PBEsol predicts that the band of the rock of CH3 bonded to Si (mixed with the wag of SiH2 bonded to C and Si; the higher in wavenumber of 2 such; 2 modes per cell) at the reacting site before the step SiH2CH3* → SiH* + CH4(g) (at two bonded surface atoms (Si-SiH2CH3 and Si-H)) on H-terminated Si(110) (apart from the reaction site) (1.3 nm² cell) (remark: not checked against measurements) has an infrared intensity (per cell, field normal to the surface) of 91 km/mol.